Computed values

Compound	System	Theory	Result
Hf(C3H4O3)(OH)4²⁻ ion in water solution	distorted octahedral, singlet, ligand bound by 1 alcohol O and 1 carboxyl O; ligand, in any protonation state: L-lactate	ωB97M-V/SMD//B3LYP-D4 with no outer waters	q_IAO(Hf) 1.63 e; intrinsic atomic orbital charge on the L-lactate ligand -1.32 e; mean IAO partial charge on the OH ligands -0.58 e; highest IAO charge on any H atom 0.380 e
aqueous [Hf(HPO4)2(OH)(H2O)2]⁻	pentagonal bipyramidal, singlet, ligand bound by 4 phosphoryl O, protonated at phosphoryl O ×2; ligand, in any protonation state: phosphate	ωB97M-V/SMD//B3LYP-D4 with no outer waters	q_IAO(Hf) 1.68 e; mean IAO group charge of a coordinated HPO4 unit -1.32 e; average intrinsic atomic orbital (IAO) charge per coordinated water molecule 0.20 e; net charge of the coordinated OH group in the intrinsic atomic orbital basis -0.44 e; highest IAO charge on any H atom 0.443 e